First-principles data

SnCa2Se4 [Cmmm, #65]
functional: DFT (r2SCAN)
optical absorption threshold at 10 per micron: 2.331 eV
optical reflectance for 589 nm light: 22.59 %
refractive index at 589 nm: 2.769
k (589 nm): 0.319
refractive index at 193 nm: 2.124
k (193 nm): 2.138

BN [F-43m]
functional: v2-sregTM
optical absorption threshold at 10 per micron: 9.262 eV
optical reflectance for 589 nm light: 13.32 %
refractive index at 589 nm: 2.149
k (589 nm): 0.000
refractive index at 193 nm: 2.404
k (193 nm): 0.000
measured: refractive index = 2.117 (cubic (zincblende), at 589 nm, 300 K)

NaHSe [Cc, #9]
functional: hybrid DFT (HSE06)
optical absorption threshold at 10 per micron: 5.008 eV
optical reflectance for 589 nm light: 8.015 %
refractive index at 589 nm: 1.790
k (589 nm): 0.000
refractive index at 193 nm: 2.409
k (193 nm): 0.822

Ti3Si4C7 [R3m, #160], at a pressure of 4.5 GPa
functional: hybrid DFT (HSE06)
optical absorption threshold at 10 per micron: 1.993 eV
optical reflectance for 589 nm light: 36.38 %
refractive index at 589 nm: 3.881
k (589 nm): 0.759
refractive index at 193 nm: 2.199
k (193 nm): 1.630

perovskite ScYO3, +1.5% uniaxial deformation along [100]
functional: DFT (PBEsol)
optical absorption threshold at 10 per micron: 4.803 eV
optical reflectance for 589 nm light: 15.21 %
refractive index at 589 nm: 2.278
k (589 nm): 0.000
refractive index at 193 nm: 2.560
k (193 nm): 1.204

ZnCd5STe5 [Pmm2, #25]
functional: evGW0@r2SCAN
optical absorption threshold at 10 per micron: 2.989 eV
optical reflectance for 589 nm light: 24.32 %
refractive index at 589 nm: 2.937
k (589 nm): 0.155
refractive index at 193 nm: 1.817
k (193 nm): 1.953

InSO3H [P-1, #2]
functional: DFT (r2SCAN)
optical absorption threshold at 10 per micron: 4.137 eV
optical reflectance for 589 nm light: 11.39 %
refractive index at 589 nm: 2.019
k (589 nm): 0.000
refractive index at 193 nm: 2.234
k (193 nm): 0.836

CdBa2Se2F2 [P-4m2, #115], sheared by +3.6% between the [100] and [001] axes
functional: DFT (r2SCAN)
optical absorption threshold at 10 per micron: 3.486 eV
optical reflectance for 589 nm light: 16.25 %
refractive index at 589 nm: 2.350
k (589 nm): 0.000
refractive index at 193 nm: 1.706
k (193 nm): 1.282

AlCuSe2 [P6_3/mmc, #194]
functional: hybrid DFT (HSE06)
optical absorption threshold at 10 per micron: 3.514 eV
optical reflectance for 589 nm light: 20.39 %
refractive index at 589 nm: 2.647
k (589 nm): 0.000
refractive index at 193 nm: 2.390
k (193 nm): 2.011
measured: AlCuSe2 (chalcopyrite, I-42d): refractive index = 2.6

Ag2AsOF5 [Imm2, #44], (001) in-plane biaxial strain of -2%
functional: DFT (r2SCAN)
optical absorption threshold at 10 per micron: 5.766 eV
optical reflectance for 589 nm light: 5.626 %
refractive index at 589 nm: 1.621
k (589 nm): 0.028
refractive index at 193 nm: 1.761
k (193 nm): 0.241

cation-ordered rock-salt NbLi3O4
functional: DD-RSH-CAM
optical absorption threshold at 10 per micron: 7.448 eV
optical reflectance for 589 nm light: 9.324 %
refractive index at 589 nm: 1.879
k (589 nm): 0.000
refractive index at 193 nm: 2.240
k (193 nm): 0.000

CuLuO3 [Pbcm, #57]
functional: DFT (r2SCAN)
optical absorption threshold at 10 per micron: 1.545 eV
optical reflectance for 589 nm light: 36.53 %
refractive index at 589 nm: 2.711
k (589 nm): 1.821
refractive index at 193 nm: 1.946
k (193 nm): 0.452

Cs3SF [Pm-3m, #221]
functional: TM
optical absorption threshold at 10 per micron: 2.868 eV
optical reflectance for 589 nm light: 14.39 %
refractive index at 589 nm: 2.222
k (589 nm): 0.001
refractive index at 193 nm: 1.613
k (193 nm): 0.477

ordered Cd0.5Hg0.5Se0.75Te0.25 [P3m1, #156]
functional: TASK
optical absorption threshold at 10 per micron: 2.232 eV
optical reflectance for 589 nm light: 22.07 %
refractive index at 589 nm: 2.703
k (589 nm): 0.403
refractive index at 193 nm: 2.022
k (193 nm): 0.977

Al2B6N5P3 [P3m1, #156], +1% uniaxial deformation along [1-100]
functional: hybrid DFT (HSE06)
optical absorption threshold at 10 per micron: 4.339 eV
optical reflectance for 589 nm light: 19.41 %
refractive index at 589 nm: 2.575
k (589 nm): 0.016
refractive index at 193 nm: 3.264
k (193 nm): 0.996

ScBiSb2S3Te3 [Pm]
functional: MN12-SX
remark: doubtful
optical absorption threshold at 10 per micron: 1.724 eV

orthorhombic PbCsBr3, -0.8% uniaxial deformation along [010]
functional: rSCAN
optical absorption threshold at 10 per micron: 4.163 eV
optical reflectance for 589 nm light: 12.62 %
refractive index at 589 nm: 2.102
k (589 nm): 0.000
refractive index at 193 nm: 1.228
k (193 nm): 1.480

scheelite-type ZrSiO4
functional: DFT (PBEsol)
optical absorption threshold at 10 per micron: 4.441 eV
optical reflectance for 589 nm light: 14.28 %
refractive index at 589 nm: 2.215
k (589 nm): 0.000
refractive index at 193 nm: 2.777
k (193 nm): 0.648
measured: ZrSiO4 (zircon, I41/amd): refractive index = 1.95 (average)

As4Se2S3 [C2/c, #15], [100] axis strained by -3.6%, remaining dimensions unchanged
functional: MGGAC
optical absorption threshold at 10 per micron: 2.274 eV
optical reflectance for 589 nm light: 30.80 %
refractive index at 589 nm: 3.447
refractive index at 193 nm: 2.101
k (193 nm): 1.797

ZrSeTe [I2_12_12_1, #24], -0.5% uniaxial deformation along [010]
functional: evGW0@r2SCAN
optical absorption threshold at 10 per micron: 2.818 eV
optical reflectance for 589 nm light: 21.83 %
refractive index at 589 nm: 2.754
k (589 nm): 0.000
refractive index at 193 nm: 1.464
k (193 nm): 1.536

C5N4 [R3c]
functional: rev-vdW-DF2
optical absorption threshold at 10 per micron: 5.922 eV
optical reflectance for 589 nm light: 8.445 %
refractive index at 589 nm: 1.819
k (589 nm): 0.000
refractive index at 193 nm: 3.182
k (193 nm): 0.842

ε-Bi2O3, [100] axis strained by +2%, remaining dimensions unchanged
functional: evGW0@PBEsol
optical absorption threshold at 10 per micron: 4.068 eV
optical reflectance for 589 nm light: 15.70 %
refractive index at 589 nm: 2.312
k (589 nm): 0.000
refractive index at 193 nm: 2.387
k (193 nm): 1.587
measured: unstrained Bi2O3 (α (bismite), P21/c): refractive index = 2.42 (at 589 nm)

C2N2S [Cmce, #64]
functional: r2SCAN+D3(BJ)
optical absorption threshold at 10 per micron: 5.247 eV
optical reflectance for 589 nm light: 8.244 %
refractive index at 589 nm: 1.806
k (589 nm): 0.000
refractive index at 193 nm: 2.255
k (193 nm): 0.709

MgCa2Si2S7 [P-42_1m, #113]
functional: vdW-DF2
optical absorption threshold at 10 per micron: 3.944 eV
optical reflectance for 589 nm light: 16.92 %
refractive index at 589 nm: 2.398
k (589 nm): 0.000
refractive index at 193 nm: 2.261
k (193 nm): 1.560